{"formula": "cubic Co₁₀MnB₃", "sg": "#225", "case": "point defect Fᵢ", "xc": "r2SCAN", "remark": "with a doubt in its output", "binding energy of one added F atom [eV]": 1.16}
{"formula": "ThSi2-type yttrium disilicide", "sg": "#141", "case": "point defect Fᵢ", "xc": "r2SCAN", "binding energy of one added F atom [eV]": 3.03, "volume that one added F atom takes up [Å³]": 11.6, "change of the cell's net moment with one F atom added [μB]": 0.00}
{"formula": "orthorhombic In₂BiTe₃", "sg": "#71", "case": "point defect Fᵢ", "xc": "r²SCAN+rVV10", "binding energy of one added F atom [eV]": 2.55, "volume that one added F atom takes up [Å³]": 1.1, "change of the cell's net moment with one F atom added [μB]": 0.00}
{"formula": "Pt5Ge", "sg": "C2/m", "case": "interstitial F", "xc": "LDA", "remark": "with one Pt atom pushed out of its site", "binding energy of one added F atom [eV]": -0.99, "volume that one added F atom takes up [Å³]": 15.3}
{"formula": "rhombohedral Hf₂CN", "sg": "#166", "case": "point defect Fᵢ", "xc": "r2SCAN", "binding energy of one added F atom [eV]": 0.25, "volume that one added F atom takes up [Å³]": 11.7, "change of the cell's net moment with one F atom added [μB]": 0.00}